crystal & space group & functional & E$_{form}$ [eV/atom] \\
\hline
TiCrH$_4$ & P4/mmm & DFT (r2SCAN) & -0.3 \\
SrCu$_2$P$_4$ & I4/mmm & DFT (r2SCAN) & -0.5 \\
SCl$_3$F$_3$ & I$\bar{4}$ & r2SCAN+D4 & -1.0 \\
Sb$_3$S$_2$Cl$_5$ & I$\bar{4}$3m & DFT (r2SCAN) & -0.6 \\